DFT results

Compound, Space group, System, Functional, Result
Ga4PN3, P-43m, -, PBEsol+D3, volume 14 Å^3/atom
Mg6WSeO12, R-3, -, r²SCAN, me* 0.83 m₀
HfZrS4, P2/m, -, PBE+D3(BJ), shortest S–neighbor distance in the first coordination shell 2.534 Å; maximum first-shell bond length around sulfur 2.557 Å
Ga4InN5, R-3m, -, PET-OMat-S (machine-learned potential), Hill shear modulus 117.7 GPa; Hill Young's modulus EH 292.4 GPa; second-order elastic constant C11 379.9 GPa; second-order elastic constant C12 118.0 GPa; second-order elastic constant C13 68.77 GPa; second-order elastic constant C33 428.0 GPa
Pt3NiAl4, R3, -0.5% biaxial strain in the (0001) plane, rev-vdW-DF2, density of states within about 0.2 eV of the Fermi energy 0.184 states/eV per atom
Zr2GeSiTe8, Pmmm, -, r2SCAN+rVV10, density of states within about 0.4 eV of the Fermi energy 0.572 states/eV per atom
TiTaO4, Cmmm, on the lattice of TiVO4, GGA-PBE, ⟨dNN⟩ 1.936 Å; mean distance between the tantalum site and the 6 closest atoms 1.984 Å
ZrGe3O8, P2/m, -, GGA-PBE, ΔEf -2.0 eV atom⁻¹